1. InVCGe, sheet: PBEsol (remark: doubtful) work function 3.87 eV
2. LiSSeTl (space group I2_12_12_1), Zn_Li defect, 10% Zn doping: HSE06 calculated widest gap near the Fermi level 1.655 eV, calculated gap between filled and empty levels 0.000 eV
3. potassium tetrachloroferrate(III) (KFeCl4) (space group P2_1/c), (001) surface, 4.9 Å thick layer: HSEsol calculated band gap 3.76 eV
4. HfS4Se2Zr2 (space group P3m1), Lu_Hf defect, substituted fraction x = 1/4: MS0 (remark: doubtful) net spin moment of the cell 0.334 μB, largest spin moment on one atom 0.025 μB
5. Ca-Pt-Al compound CaPtAl2 (space group R3m), (11-20) surface, 8.6 Å thick layer: PBEsol surface energy 1.26 J/m²
6. Al2As5GaIn3P (space group Cm): PBEsol formation energy -0.29 eV per atom
7. Pt2S2SeTe (space group P2/m): r²SCAN+rVV10 density of states within about 0.4 eV of the Fermi level 0.192 states/eV per atom
8. Zn2GeSiAs4 (space group I-4): PBEsol formation energy -0.15 eV per atom
9. Cl4CsH2Rb(100) surface (space group I422), 14.3 Å thick layer: HSE06 distance between the film's outermost nuclei 13.37 Å, shortest distance between two atoms 1.373 Å
10. YIrSi (yttrium iridium silicide) (space group Pnma), (010) surface, 8.4 Å thick layer: r2SCAN density of states within about 0.2 eV of the Fermi level 0.520 states/eV per atom
11. Ag-Zn compound Ag2Zn7 (space group P-31m), Cd_Ag defect, substituted fraction x = 1/6: PET-OMat-S (machine-learned potential) substitution energy 0.30 eV
12. BBaCuSe3(100) surface (space group C2/m), 5.1 Å thick layer: PBEsol ionization potential 4.01 eV